First-principles data

M'-YTaO4 in P2/c, P2/c starting geometry | PBEsol | minimum Ta–neighbor distance d_min: 1.875 Å